DFT results

- Na3InSiS4 [P21]: r2SCAN with independent particles and HSE06's gap, at long wavelengths independent-particle birefringence Δn in the long-wavelength limit 0.082, long-wavelength refractive index (IPA) 2.12
- PtCdSb [F4̄3m]: r2SCAN meta-GGA crystallographic density D_x 10.78 g/cc, formation energy with respect to competing phases 36 meV atom⁻¹, crystal binding energy relative to isolated atoms 3.51 eV per atom, density of states at the Fermi energy 0.35 per eV per atom
- KLi₂Sb [Fm3̄m]: HSE06 hybrid DFT V/N 23.1 Å³ per atom
- NaInO₂ [R3̄m]: r2SCAN meta-GGA (remark: without LO-TO splitting) highest-frequency Γ mode without LO–TO splitting 493 1/cm
- YZn₁₂ [I4/mmm]: r2SCAN+rVV10 majority-minus-minority spin polarisation of the current 0.0 %, rms Fermi velocity 10.81 10⁵ m/s, lowest intraband plasma frequency over all polarization directions 5.14 eV, ρλ product 15.9 10⁻¹⁶ Ω m², minimum ρλ over the transport axes 11.0 10⁻¹⁶ Ω m², product of bulk resistivity and mean free path along the least favourable axis 20.4 10⁻¹⁶ Ω m²
- LiZnSb [F4̄3m]: r2SCAN, quasi-harmonic to first order r²SCAN orientation-averaged coefficient of linear thermal expansion at 300 K 18.0 ppm/K, r²SCAN mean coefficient of linear thermal expansion (CLTE) between 300 and 1000 K 19.0 ppm/K, r2SCAN-calculated mean Grüneisen constant at 300 K 1.38
- K₂Pb₂Si₂O₇ [P3̄m1]: r2SCAN meta-GGA (remark: without LO-TO splitting) highest-frequency Γ mode without LO–TO splitting 1005 1/cm
- LiBeH₃ [C2]: r2SCAN meta-GGA magnetization M 0.00 μ_B/atom
- ScZrBe₂C₂ [P6̄m2]: phonons alone in r2SCAN, at 300 K electron mean free path λ at 300 K (r2SCAN) 8.8 nm
- Hf₂ZrSe₆ [P3̄1m]: r2SCAN meta-GGA crystallographic density D_x 6.38 g/cc, formation energy with respect to competing phases 0 meV atom⁻¹, crystal binding energy relative to isolated atoms 5.29 eV per atom
- LiBaSb [Pnma]: a calculation of effective masses (r2SCAN on HSE06+D3's structure, without spin-orbit coupling) hole effective mass in the lightest direction 0.43 m0, largest principal effective mass of holes 0.77 m0, splitting between the top two valence bands at the VBM 0.08 eV, minimum energy separation to the next conduction band for states near the CBM 0.36 eV, smallest energy separation to the next band among states near the valence band maximum 0.03 eV, larger of the average electron and hole effective masses in r2SCAN 0.51 m0
- Na₃Li(SO₄)₂ [P3̄m1]: r2SCAN+rVV10 crystallographic density D_x 2.88 g/cc, formation energy with respect to competing phases 21 meV atom⁻¹, crystal binding energy relative to isolated atoms 4.43 eV per atom
- Zn3TeO6 [R3]: HSE06 hybrid DFT theoretical minimum vertical gap between the valence and conduction bands 3.29 eV
- CsBeAs [P63/mmc]: r2SCAN+rVV10 crystallographic density D_x 4.62 g/cc, formation energy with respect to competing phases 103 meV atom⁻¹, crystal binding energy relative to isolated atoms 3.06 eV per atom
- Rb₂PtSe₂ [Immm]: r2SCAN+rVV10 V/N 28.8 Å³ per atom
- Hf₃TaSn₂B₄ [P3m1]: DFT (PBEsol) magnetization M 0.00 μ_B/atom